Calculated properties

Mo [Im-3m], randomly placed Cl atoms on Mo sites, 6.0 per 100 lattice sites by PBEsol → typical Cl–Cl NN distance 3.21 Å, typical distance d(Cl–Mo) to the closest Mo atom 2.41 Å, typical Mo–Mo NN distance 2.66 Å